Computed values

At the optB88-vdW level, Co substituting for Mo in Mo2GaC MAX phase in P63/mmc (1 in 16) shows a N(E) within ~0.4 eV of E_F of 0.602 states/eV per atom.
According to BLYP, trivanadium tetrasulfide in C2/m has a N(E) within ~0.4 eV of E_F of 0.583 states/eV per atom, a spin polarization ratio near the Fermi energy of 27.54 % and a maximum spin magnetic moment on a single atom of 1.913 μ_B.
According to GGA-PBEsol, an Al-on-Zn substitution (AlZn) in ZrAgZn2 in Fm-3m (1 in every 16 substituted) has a N(E) within ~0.4 eV of E_F of 0.437 states/eV per atom.
According to optB88-vdW, a Te-on-B substitution (TeB) in yttrium hexaboride in Pm-3m (1 in every 24 substituted) has a N(E) within ~0.4 eV of E_F of 0.159 states/eV per atom.